Calculated properties

nitrogen atom on iridium (111) at a MeCp precoverage of 1.9 per nm², 1.61 nm² cell by rev-vdW-DF2 => shortest bond from adsorbate N to surface Ir 1.96 Å